Simulation summary

hybrid DFT (HSE06) gives the N–vacancy pair in diamond-cubic Ge (Fd-3m) (at the measured lattice, charge 0, spin 1/2, about Cs symmetry, nucleus: Ge with 4 Ge at 2.44 to 2.47 Å, 4.17 Å from the atom with the most spin, mean of 2 alike) (remark: probably depends on the cell's size; sensitive to the k-mesh; rough, as it's sensitive to the k-mesh; the isotropic part lacks core polarization) an a_iso(⁷³Ge) of -7.34 MHz and a ⁷³Ge axial hyperfine parameter b (defined by A∥ = a + 2b) of -2.43 MHz.